crystal; case; functional; shortest Ge-Ir distance from the solute [Å]; Bader charge of the Ge solute [e]; Voronoi volume of the Ge solute [Å³]
Ge at the Σ5 (001) twist grain boundary in fcc Ir; most stable site, one solute atom per 0.74 nm²; r2SCAN; 2.43; 0.67; 15.0